| Formula | Space group | Functional | Remark | Bulk/shear modulus ratio | Longitudinal speed of sound [km/s] | Shear wave velocity [km/s] | Average sound velocity [km/s] | Debye temp. [K] | Theoretical minimum κ_L [W m⁻¹ K⁻¹] |
|---|---|---|---|---|---|---|---|---|---|
| Ti₂PtAgAl₂ | No. 187 | DFT (r2SCAN) | metallic, and in good metals electrons carry most of the heat | 2.25 | 5.40 | 2.85 | 3.19 | 377 | 0.97 |